Calculated properties

* Cd₃Hg₂S₅ (space group R3m, rhombohedral), neutral point defect V_Cd (site 3 of 3), 30-site supercell, all Δμ = 0 relative to the elemental phases: r²SCAN+D4 (remark: doubtful: it includes the strain energy of another functional's geometry) defect formation energy 4.3 eV
* LiYS₂(112̄0) (space group R3̄m, rhombohedral), film thickness 5.8 Å: HSE06@PBE computed smallest direct gap 2.438 eV
* CsCl-type NiAl(110), film thickness 16.4 Å: DFT-PBEsol density of states within about 0.2 eV of the Fermi level 0.494 states/eV per atom
* Pd₃PtGe₂Si₂ (space group Pm, monoclinic): DFT-PBE density of states within about 0.4 eV of the Fermi level 0.276 states/eV per atom, energy of mixing from Pt2GeSi and Pd2GeSi in the Pmc21 structure -11.89 meV/atom